Computed values

Calculations on ordered PbS₀.₂Se₀.₄Te₀.₄(010) surface [No. 160] (8.8 Å film) with LDA (remark: doubtful: it includes the strain energy of another functional's geometry) yield a surface formation energy of 0.41 J/m². Calculations on vanadium diantimonide (VSb₂) [No. 140] with r2SCAN yield a DOS within ~0.2 eV of EF of 0.689 states/eV per atom.